| Compound | Symmetry | Functional | Electron effective mass at 5° from the normal to the bc plane [m0] | Electron effective mass along [010] [m0] | Electron effective mass at 5° from the c axis [m0] |
|---|---|---|---|---|---|
| La2HfO5 | C2/c | r2SCAN | 0.56 | 0.96 | 1.7 |